{"compound": "CsBrF2", "space_group": "No. 166", "system": "+1.5% biaxial strain in the (0001) plane, other dimensions held", "method": "PBEsol", "remark": "without LO-TO splitting", "highest optical phonon frequency at Γ [cm^-1]": 448}
{"compound": "WVRu6", "space_group": "No. 187", "method": "r²SCAN+D3(BJ)+SOC", "cell volume per atom [Å³ per atom]": 13.6}
{"compound": "Ir2Mg3", "space_group": "No. 164", "method": "HSE06", "cell volume per atom [Å³ per atom]": 17.9}
{"compound": "NiPd2Zn", "space_group": "Fm-3m", "method": "WC", "cell volume per atom [Å³ per atom]": 13.2}
{"compound": "LiFeF6", "space_group": "No. 148", "method": "HSE06", "magnetic moment [μB per atom]": 0.38}
{"compound": "ScAlO3", "space_group": "No. 11", "method": "LDA", "formation energy from the elements [eV per atom]": -3.62}
{"compound": "Ti2RhPdGa2", "space_group": "No. 187", "method": "PBEsol", "lowest ω_opt(Γ) (< 0 if imaginary) [cm^-1]": 51.15, "basal-plane resistivity due to electron-phonon scattering at 300 K [μΩ·cm]": 32.29, "ρ_c (phonon-limited, 300 K) [μΩ·cm]": 16.56, "electron-phonon mass enhancement parameter λ": 0.379, "electron mean free path (EMFP) at 300 K [nm]": 5.513}
{"compound": "Ir2CuZn", "space_group": "No. 99", "method": "PBEsol", "remark": "without LO-TO splitting", "highest optical phonon frequency at Γ [cm^-1]": 229}